With r2SCAN meta-GGA, we obtain for NaScTe2 (R-3m) an elastic shear modulus of 23 GPa and a modulus of elasticity of 56 GPa.

With r2SCAN meta-GGA, we obtain for tetragonal YFeRhGe2 (#129) a density of 7.60 g/cm^3, a ΔE vs. competing phases of 18 meV per atom, a cohesive energy of 5.10 eV per atom and a D(EF) of 0.42 per eV per atom.